When monoclinic HfZrTiTe3Se3 [Cm] is calculated with optPBE-vdW, the electronic density of states near the Fermi level (within about 0.4 eV) is 0.343 states/eV per atom. When trigonal Y3Al4Ge2 [P31m] is calculated with HISS, the electronic density of states near the Fermi level (within about 0.4 eV) is 0.319 states/eV per atom. We ran r2SCAN+rVV10 on Mn replacing Ni in orthorhombic LaNi2Al5 [Immm] (1-in-8 replacement) and found that its electronic density of states near the Fermi level (within about 0.4 eV) is 0.352 states/eV per atom, its spin polarisation near the Fermi level is -7.48 %, its cell spin magnetic moment is 2.583 μ_B and its highest spin moment of any atom is 2.906 μ_B. We ran SCAN on cubic ZrFe2Zn20 [Fd-3m] and found that its electronic density of states near the Fermi level (within about 0.4 eV) is 0.294 states/eV per atom. When the neutral B interstitial in trigonal Zr6CoAs2 [P31m] (27 atoms per supercell) is calculated with optB86b-vdW, the electronic density of states near the Fermi level (within about 0.4 eV) is 0.745 states/eV per atom. When orthorhombic Ti3Mo2Si3 [Amm2] is calculated with r²SCAN, the electronic density of states near the Fermi level (within about 0.4 eV) is 0.693 states/eV per atom. We ran HSEsol on Ga replacing Al (site 3 of 3) in tetragonal BaSc4Al5 [P4/mmm] (1-in-20 replacement) and found that its electronic density of states near the Fermi level (within about 0.4 eV) is 0.446 states/eV per atom. We ran rMS-RPBEl on trigonal TaMo3S3Se5 [P3m1] and found that its electronic density of states near the Fermi level (within about 0.4 eV) is 0.241 states/eV per atom. When a neutral Ca vacancy in rhombohedral Ca2Pt3Cu [R-3m] (24 atoms per supercell) is calculated with HSEsol, the electronic density of states near the Fermi level (within about 0.4 eV) is 0.367 states/eV per atom. We ran LDA on a neutral Mg-on-Zr antisite (next to 4 Mg, 2 Sc and 6 Zr) in orthorhombic MgScZr2 [Pmm2] (32 atoms per supercell) and found that its electronic density of states near the Fermi level (within about 0.4 eV) is 1.155 states/eV per atom. When Na replacing Ca (site 2 of 3) in orthorhombic Ca5AuSi2 [Fmmm] (1-in-20 replacement) is calculated with GGA-PBEsol, the electronic density of states near the Fermi level (within about 0.4 eV) is 0.584 states/eV per atom. When Zn substituting for In (site 2 of 3) in PtIn5 [Fmmm] (1 in 20) is calculated with GGA-PBEsol, the electronic density of states near the Fermi level (within about 0.4 eV) is 0.276 states/eV per atom.